Q: What does r2SCAN+rVV10 give for Ba<sub>10</sub>Bi<sub>4</sub>O<sub>3</sub> (#139)?
A: The absorption cross section per particle volume (C<sub>abs</sub>/V) for a small sphere immersed in water, 400 to 700 nm is 10 μm²/μm³ and the absorption cross section per particle volume (C<sub>abs</sub>/V) for a small sphere immersed in water, 700 to 1350 nm is 10 μm²/μm³.

Q: What does DFT-r2SCAN give for Pd5In2Bi (I4/mmm)?
A: The absorption cross section per particle volume (C<sub>abs</sub>/V) for a small sphere immersed in water, 400 to 700 nm is 23 μm²/μm³ and the absorption cross section per particle volume (C<sub>abs</sub>/V) for a small sphere immersed in water, 700 to 1350 nm is 4.7 μm²/μm³.